{"compound": "AgAu5", "space_group": "Amm2", "method": "DFT-r2SCAN", "V/N [Å³ per atom]": 17.5}
{"compound": "triclinic Li2SrPuCl8", "space_group": "P-1", "method": "r2SCAN+U", "V/N [Å³ per atom]": 27.5}